Simulation summary

PBEsol gives Ba2Mg2SeS3 (space group Pmm2) (-1% uniaxial strain along [001]) a V/N of 25.3 Å³ per atom.